Q: What does DFT-PBEsol give for Al4InGaP4As2 (space group Cm, no. 8)?
A: The heat of formation is -0.44 eV per atom.

Q: What does SevenNet-0 (machine-learned potential) give for Y3Sc2InN6 (space group Cmmm) (remark: without LO-TO splitting)?
A: The top zone-centre optical mode is 536 cm⁻¹.

Q: What does BEEF-vdW give for Ca3PbH2 (space group Cmcm, no. 63) (remark: doubtful: it includes the strain energy of another functional's geometry)?
A: The heat of formation is -0.57 eV per atom.

Task: estimate the mBJ result for Ag2CdSnTe3Se (space group Cm, no. 8).
Answer: hole effective mass (harmonic mean over directions) 0.249 mₑ and median optical transition energy E_med 3.996 eV